{"formula": "hafnium ruthenium iridium oxide HfRu2IrO8", "sg": "#12", "case": "[100] axis strained uniaxially by -1.2%", "xc": "PBE", "electronic DOS in a window of about ±0.4 eV centered on the Fermi energy [states/eV per atom]": 0.643, "strain energy per atom [meV per atom]": 0.585, "σ_uniaxial (tensile > 0) [GPa]": -1.277}
{"formula": "strontium hafnium niobium oxide Sr3Hf2NbO9", "sg": "#164", "xc": "revPBE", "electronic DOS in a window of about ±0.4 eV centered on the Fermi energy [states/eV per atom]": 0.216}
{"formula": "YSc6N7", "sg": "R-3m", "case": "-1.5% biaxial strain in the (0001) plane", "xc": "PBEsol", "electronic DOS in a window of about ±0.4 eV centered on the Fermi energy [states/eV per atom]": 0.046, "strain energy per atom [meV per atom]": 8.107, "average in-plane normal stress (+ tensile, − compressive) [GPa]": -7.379}
{"formula": "Hf8Al2C3N3", "sg": "#164", "xc": "r2SCAN", "electronic DOS in a window of about ±0.4 eV centered on the Fermi energy [states/eV per atom]": 0.313}
{"formula": "tantalum niobium nitride TaNbN2", "sg": "#164", "case": "P-3m1 site ordering, fraction of unlike pairs = 25%", "xc": "PBE", "electronic DOS in a window of about ±0.4 eV centered on the Fermi energy [states/eV per atom]": 0.187}
{"formula": "niobium tungsten oxide Nb3WO8", "sg": "#65", "xc": "SCAN", "electronic DOS in a window of about ±0.4 eV centered on the Fermi energy [states/eV per atom]": 0.403}
{"formula": "Ga7CCl12", "sg": "R-3", "xc": "vdW-DF-cx", "electronic DOS in a window of about ±0.4 eV centered on the Fermi energy [states/eV per atom]": 0.155}
{"formula": "TaWCo4 intermetallic", "sg": "#187", "xc": "rSCAN", "electronic DOS in a window of about ±0.4 eV centered on the Fermi energy [states/eV per atom]": 1.378}